DFT results

We ran transition-state theory on HSE06-D3(BJ)//r2SCAN+rVV10 with a ωB97M-V cluster correction on the reaction O-H* + O-Ti(C5H5)(NMe2)2* → (O)2Ti(C5H5)(NMe2)* + HNMe2 (later ligand exchange; following O-H* + TiCp(NMe2)3 → O-Ti(C5H5)(NMe2)2* + HNMe2; the grafted Ti is bonded to one O of the surface) on OH-covered a-SiO₂ with 4.1 OH sites per nm² (simulation cell of area 1.45 nm²) (remark: r2SCAN+rVV10 missed its lab check on barriers; one patch of a glass that a learned potential made) and found that its log10 of the rate constant of crossing the barrier in s⁻¹ (100 °C) is 9.0, its log10 of the rate constant of crossing the barrier in s⁻¹ (200 °C) is 9.8, its log10 of the rate constant of crossing the barrier in s⁻¹ (300 °C) is 10.3 and its log10 of the rate constant of crossing the barrier in s⁻¹ (400 °C) is 10.6.